[MACE-MPA-0 (machine-learned potential)] NbTi3O8 (space group Immm), V_Ti[0] defect (site 2 of 2), supercell size: 36 atoms, reference: pure elements: defect formation enthalpy ΔHf = 5.58 eV